[PBE0-D3(BJ)/SMD//B3LYP-D4] Si-H cleavage reaction between the F⁻ anion and silicon in aqueous media (cluster model: SiH(SiH3)2-H), no additional explicit H2O molecules, 1 mol/L etchant, associative route (remark: this method missed its lab check; no saddle was found, so a constrained structure stands in for it; in ωB97M-V/SMD it lies below a neighboring minimum, so is no barrier from that side; with so few waters the separated reactants lie too high, so the etchant seems too reactive): Gibbs energy of the second transition state relative to the separated reactants (Si-H breaks, 25 °C) = 70.0 kJ/mol
[G0W0@ωB97X-D3(BJ)//ωB97X-D3(BJ)] gaseous Co(NH2)(iPr-amd), name: amido(N,N'-diisopropylacetamidinato)cobalt (remark: not checked against measurements): binding energy of occupied level 43 (counted from the highest, with levels of like energy grouped) = 20.1 eV, binding energy of occupied level 44 (counted from the highest, with levels of like energy grouped) = 22.3 eV, binding energy of occupied level 45 (counted from the highest, with levels of like energy grouped) = 23.4 eV, binding energy of occupied level 46 (counted from the highest, with levels of like energy grouped) = 23.5 eV, binding energy of occupied level 47 (counted from the highest, with levels of like energy grouped) = 24.8 eV, binding energy of occupied level 48 (counted from the highest, with levels of like energy grouped) = 24.9 eV
[r²SCAN] amorphous In-Zn oxide (In:Zn = 5:1), O atom (bonded to 3 In and 1 Zn; 3.09 Å from the defect) at an O vacancy (charge 0; the missing O was bonded to 4 In; nearest metals In at 1.9 Å, In at 2.3 Å, In at 2.5 Å, In at 2.7 Å and Zn at 3.1 Å) (remark: such values missed their lab check; a learned potential made the glass; it may ionize in a larger cell): quadrupole coupling C_Q of ¹⁷O = -2.09 MHz, field-gradient asymmetry η = 0.88
[RPBE//rev-vdW-DF2] Al(C2H5)3F* → Al(C2H5)2F* + C2H5* on Al/Ru-terminated RuAl(110) (remark: a bond is so stretched that an adsorbate may be little more than its pieces): activation barrier from the adsorbed reactant = 0.02 eV
[optB88-vdW//rev-vdW-DF2] reaction Hf(CH3O)(MeCp)2(CH3)* + H* → Hf(CH3O)(MeCp)2* + CH4* on Hf/N-terminated HfN(100) (remark: the same calculation in rev-vdW-DF2 missed its lab check; the barrier may be far too high, as the path may not begin at the reactant's lowest pose): activation barrier from the separately adsorbed reactants = 2.37 eV
[r2SCAN+rVV10] orthorhombic (Pca2_1) ZrO2(001) ferroelectric capacitor with Ti-terminated TiN(111) electrodes at zero bias, 8 cation planes thick, rock-salt TiN strained to fit the film, abrupt single-domain model, polarization counted from cubic fluorite, with 1/2 O added and 1/2 H added for each outermost cation at its top interface, polarized toward the top interface (remark: not checked against measurements): out-of-plane zero-field polarization of the structure in the film's middle (counted from cubic fluorite) = 51.1 μC/cm², electric displacement field in the film's middle = 50.6 μC/cm², out-of-plane strain in the film's middle (relative to the bulk at the same in-plane lattice) = -0.1 %, mean out-of-plane polar cation-anion offset in the bulk = 0.29 Å
[rev-vdW-DF2] H2O* → OH* + H* on Ir(111) precovered with 2.9 CH2CHCH2/nm², in-plane cell area 1.03 nm² (remark: not checked against measurements): reaction energy (each species adsorbed separately) = -0.05 eV
[r²SCAN] Hf-on-Ga substitutional defect near the amorphous HfO2/amorphous InGaZnO4 heterointerface, 2.9 Å into the amorphous InGaZnO4 from interface 1, at a site bonded to 4 O, Fermi level at the VBM of amorphous InGaZnO4, against hcp Hf and α-Ga (remark: one site in one model; not checked against measurements): formation energy (charge +1) = -6.47 eV
[optB88-vdW//rev-vdW-DF2] C(CCH2)CHCHCHCH ring adsorbed on Co/Si-terminated CoSi2(110) (remark: the same calculation in rev-vdW-DF2 missed its lab check): adsorption energy (negative if bound) = -2.82 eV, formation energy (against CH4(g) and H2(g)) = 7.27 eV
[r2SCAN+rVV10] Pbcn-phase HfO2 with In substituting 6.25% of the cations, compensated by O vacancies at 1.56% of O sites, -2% biaxial strain relative to the polar phase's (001) plane, lowest-energy orientation for this phase, one Hf30In2O63 SQS cell: effective coordination number of In = 5.4, mean bond length of In = 2.127 Å, effective coordination number of Hf = 5.7, mean bond length of Hf = 2.072 Å, effective coordination number of O = 2.9, mean bond length of O = 2.076 Å
[DD-PBE0 on HSE06 geometries] m-HfO2, nearest-neighbor Nb_Hf–Mg_Hf pair, charge -2, spin 1/2, about C1 symmetry, nucleus: O with 1 Nb at 2.04 Å and 2 Hf at 2.04 to 2.14 Å, 2.04 Å from the atom with the most spin: isotropic ¹⁷O hyperfine coupling a = 2.53 MHz, axial ¹⁷O hyperfine coupling b (A∥ = a + 2b) = -3.57 MHz, quadrupole coupling eQVzz/h of ¹⁷O = -1.46 MHz, net spin on the atom (in its Voronoi cell) = 0.030 electrons
[PBEsol on r2SCAN geometries] N1 Ta1 in P-62m, Ni solute, chemical potentials bounded by the elemental phases or spontaneous vacancy formation, competing compounds not considered (remark: not checked against measurements; may not be converged with the cell's size; this route is in doubt): equilibrium activation energy of diffusion as an interstitial, from its most stable site (Ta-rich) = 3.74 eV, equilibrium activation energy of diffusion as an interstitial, from its most stable site (N-rich) = 6.43 eV
[RPBE] C1 Ta1 in Fm-3m, under (111)[11-2] shear, all other stress components relaxed: true shear stress (at 1.4% shear strain) = 3.44 GPa, true shear stress (at 3.5% shear strain) = 8.50 GPa, true shear stress (at 7% shear strain) = 16.2 GPa, true shear stress (at 10.5% shear strain) = 23.7 GPa
[PBEsol on HSE06 geometries] m-ZrO2, Ru_Zr, 0 charge state, S = 1, near-C1 symmetry: net spin on all the O atoms = 0.52 electrons, net spin on all the Ru atoms = 1.43 electrons, net spin on all the Zr atoms = 0.05 electrons
[HSE06] H_i in low-density a-InGaZnO4 (ρ = 4.75 g/cm³), 168-atom supercell, sample 2, E_F at the CBM, referenced to ½H2 (remark: a learned potential made the glass; the activation energy is too high, to judge by measurements): lowest formation energy plus long-range migration barrier (charge +1) = 0.66 eV
[GGA-PBEsol] Si2 Ti1 in Cmcm, C_i (remark: not checked against measurements): formation energy relative to that of C's most stable site (extreme Si-rich limit, where a native defect costs no energy) = 0.54 eV
[r2SCAN+rVV10] a-GeS2, one CO2 molecule, transition state with closest guest–host pair C···S at 2.88 Å, in one cell's bottleneck centred 2.67 Å from the nearest atom of the glass without the guest (remark: a learned potential made the glass): harmonic wavenumber of the guest with the glass held still (highest mode) = 2400 cm-1, harmonic wavenumber of the guest with the glass held still (2nd highest mode) = 1350 cm-1, harmonic wavenumber of the guest with the glass held still (3rd highest mode) = 600 cm-1, harmonic wavenumber of the guest with the glass held still (4th highest mode) = 600 cm-1, harmonic wavenumber of the guest with the glass held still (5th highest mode) = 180 cm-1, harmonic wavenumber of the guest with the glass held still (6th highest mode) = 150 cm-1
[HSE06] ordered AlSb0.75As0.25 in P-43m, I_Sb, ordered phase of the alloy (remark: a charge may not be stable): emission width at 300 K (hole capture at charge +1) = 0.41 eV
[r²SCAN] amorphous multicomponent oxide with In, Ga and Zn cations in a mole ratio of 3:2:1, O atom (bonded to 3 In and 1 Ga; 3.96 Å from the defect) at an O vacancy holding one H (charge -1; as H on metal; the missing O was bonded to 3 In; nearest metals In at 1.9 Å, In at 2.0 Å, In at 2.4 Å, In at 3.0 Å and Ga at 3.5 Å) (remark: such values missed their lab check; a learned potential made the glass; metals trap two of the electrons, and in HSE06 such forms are almost never as stable as charge +1): quadrupole coupling C_Q of ¹⁷O = 2.68 MHz, field-gradient asymmetry η = 0.79
[CCSD(T)//ωB97X-D3(BJ)] gas-phase dissociative electron attachment e⁻ + BBr3(NHMe2) → BBr3⁻ + HNMe2 (remark: not checked against measurements): thermochemical threshold energy at 0 K = 0.63 eV
[HSE06 on r2SCAN geometries] amorphous Ga-Zn-O with Ga:Zn = 5:1, Ga atom (bonded to 4 O at 1.81 to 1.85 Å) (the 3rd highest in coupling of 3 such), quenched, defect-free, sample ID 6 (remark: such values missed their lab check; a learned potential made the glass): quadrupole coupling C_Q of ⁷¹Ga = -14.5 MHz
[r2SCAN on HSE06 geometries] 4H-SiC, S_Si, 4H polytype, charge -1, spin 1/2, on the quasi-cubic site of Si, about Cs symmetry, nucleus: C with 4 Si at 1.88 to 1.89 Å, 2.96 Å from the atom with the most spin, mean of 2 alike: net spin on the atom (in its Voronoi cell) = 0.011 electrons
[ωB97X-D3(BJ)] gas-phase oxidative-addition pathway from Ru(CH2CHCH2)2 + CH3OH to RuH(CH2CHCH2)2(CH3O): Hirshfeld charge on the Ru in the product = 0.46 e
[ωB97M-V//ωB97X-D3(BJ)] ligand redistribution Mo(CH2CHCH2)4(g) + SiH2Cl2(g) → Mo(CH2CHCH2)3Cl(g) + SiH2ClCH2CHCH2(g) (remark: not checked against measurements; part of the path wasn't followed, so the barrier may be higher): activation enthalpy at 298 K (from separated reactants, singlet path) = 112.7 kJ/mol
[HISS] an O vacancy in amorphous In-Sn-Zn oxide (In:Sn:Zn = 3:1:2), mean over sites, Fermi level at the conduction band minimum, against ½O2 (remark: a learned potential made the glass; not checked against measurements; some of its traps are shallow in r2SCAN, and may ionise in a larger cell; at some sites another trap is over 1 eV lower): formation energy (charge 0) = 3.66 eV
[r2SCAN molecular dynamics] (100) surface of molybdenum, initially bare, with 10.1 nitrogen atoms added per square nanometer, recoil ejection of N from the surface, PKA: outermost N with 5 N–Mo bonds to the surface, E_PKA = 7.976 eV, direction: outward normal, cell: 0.79 nm², temperature: 0 K, one trajectory: gain in potential energy (at 93.42 fs) = 7.10 eV
[r²SCAN] Ir1 O2 in P42/mnm, S at a vacancy trap on the O sublattice, S adjacent to 3 Ir and 1 O (remark: rough, from a coarse k-mesh): relaxation volume = 9.4 Å³
[r2SCAN+rVV10] Pt_6 cluster on monolayer MoSe2, lowest total energy among the structures sampled, no cluster-surface reaction (remark: this method missed its lab check): binding energy per atom against isolated adatoms (positive if bound) = 1.09 eV, energy to detach one atom as an isolated adatom = 1.73 eV, energy per atom relative to the bulk metal = 2.05 eV, binding energy per atom against free atoms (positive if bound) = 4.06 eV, energy to split into adsorbed clusters of 4 and 2 atoms = 2.66 eV, energy to split into adsorbed clusters of 3 and 3 atoms = 3.14 eV
[DD-RSH-CAM] ordered In0.25Al0.75As in P-43m, Li_Al, ordered phase of the alloy (remark: may be too deep; not converged with the cell's size): emission width at 300 K (electron capture at charge -1) = 0.31 eV
[harmonic transition-state theory on r2SCAN+rVV10//rev-vdW-DF2] the reaction cyclo[CH2CH2CH2CH2CH2CH2CH2CH2]* → cyclo[CH2CH2CH2CH2CH2CH2CH2CH]* + H* on Al/Cu-terminated η2-CuAl(001) (axes b < c < a) (remark: the same calculation in rev-vdW-DF2 missed its lab check on barriers): log10 of the forward rate constant in s⁻¹ (200 °C) = -2.3, log10 of the forward rate constant in s⁻¹ (300 °C) = 0.2, log10 of the forward rate constant in s⁻¹ (400 °C) = 2.0, log10 of the backward rate constant in s⁻¹ (300 °C, per site at unit coverages) = 0.7, log10 of the reaction probability per collision from the gas (300 °C) = -11.0
[LC-ωPBE-D3(BJ)/SMD//B3LYP-D4] oxidation of the Ge-H bond of GeH2(GeH3)-H (Ge cluster model) by H2O2(aq) with NH3(aq), 3 additional explicit water molecules, 1 M preassociated etchant, single-step oxidation (remark: this method missed its lab check; the change with temperature is unreliable; B3LYP-D4 and ωB97M-V disagree, so the saddle may be misplaced; ωB97M-V's barriers for Ge and SiGe are far above those from measured etch rates): log10 of the Eyring rate per bond in s⁻¹ (80 °C, 1 mol/L of preassociated etchant) = -15.3
[r²SCAN] O vacancy in the vicinity of the a-SiO2/a-Hf0.5Zr0.5O2 interface, 0.3 Å into the amorphous Hf0.5Zr0.5O2 from interface 1, total charge 0, reaction: the O vacancy + H2 → 2 H on its cations (remark: one path at one site in one model; the H2 is bound to the site; the reactants have a lower arrangement; only H's modes are counted; not checked against measurements): zero-point correction to the forward barrier (with hydrogen) = -0.080 eV, zero-point correction to the forward barrier (with deuterium) = -0.057 eV, zero-point correction to the reverse barrier (with hydrogen) = -0.069 eV, zero-point correction to the reverse barrier (with deuterium) = -0.049 eV, zero-point correction to the reaction energy (with hydrogen) = -0.011 eV, zero-point correction to the reaction energy (with deuterium) = -0.008 eV